First-principles data

With DFT-LDA, we obtain for AgBi (Cmcm) a volume of 23.2 Å³ per atom.
Calculations on Nb5MoRu4 (P4/mmm, No. 123) with SevenNet-l3i5 (machine-learned potential) yield an energy of formation of -0.19 eV per atom.
With HSE06 hybrid DFT, we obtain for VTaS4 (P-1, No. 2) a calculated band gap of 0.00 eV.
Calculations on MoRuIrO6 (P3m1, No. 156) ((0001) plane strained biaxially by -1.2%) with DFT (PBEsol) yield a volume of 9.4 Å³ per atom.